Computed values

Q: What does DFT (PBE) give for trigonal NaGdMnF6 (space group P3, no. 143)?
A: The volume is 12.6 Å³ per atom.

Q: What does DFT (r2SCAN) give for K3Np4O12 (space group P4mm) (remark: the magnetic order is undecided)?
A: The largest atomic moment is 2.07 μB.